Simulation summary

r2SCAN+rVV10 on r2SCAN geometries gives (111) cleavage with Mn replacing Ir atoms at the fracture plane in Ir (Fm-3m, #225) (manganese sheet concentration 3.91/nm², equivalent to 1 in every 4 primitive planar cells, neutral supercell, split at an interlayer distance of 2.22 Å) (remark: the same calculation in r2SCAN missed its lab check) a change in relaxed work of separation per Mn atom (bulk-to-surface segregation energy, negative if embrittling) of -0.18 eV and a relative change in relaxed work of separation with respect to the pure crystal of -1.9 %.